AuPuBr6 [C2/m] by HSE06 → calculated E$_{g}$ (direct) 1.06 eV
6H-rubidium manganese trichloride by HSE06 → calculated E$_{g}$ (direct) 5.53 eV